Crystal; Symmetry; Theory; Energy of mixing ΔE_mix (reference states: SrAuBi and SrAgBi, both in space group F-43m) [meV per atom]
Sr4Ag3AuBi4; P-43m; BLYP; 0.848
Sr4AgAu3Bi4; P-43m; BLYP; 1.201